First-principles data

When triclinic Na₂FeTeO₆ [P1] is calculated with r²SCAN+U (remark: the magnetic order is undecided), the max. atomic moment is 3.41 μB, the spontaneous magnetization is 0.38 T and the energy of the lowest non-ferromagnetic order relative to the ferromagnetic state is 0.0 meV per magnetic atom.
When trigonal LiMgAlF₆ [P312] (start: r²SCAN) is calculated with GW (G₀W₀@r²SCAN), the theoretical Eg is 13.39 eV.